[PBE0-D3(BJ)//ωB97X-D3(BJ)] gas-phase dissociative ionization e⁻ + (SiMe2O)3 → C6H17O3Si3⁺ (SMILES [CH2][Si]1(C)O[Si](C)(C)O[Si](C)(C)O1) (rearranged) + H + 2 e⁻, parent molecule: hexamethylcyclotrisiloxane (remark: not checked against measurements): thermochemical threshold energy at 0 K = 10.29 eV
[PBE0-D3(BJ)//ωB97X-D3(BJ)] gas-phase dissociative attachment (e + Sc(SH)₂ → SH + Sc(SH)⁻) (remark: not checked against measurements): thermochemical threshold energy at 0 K = 2.79 eV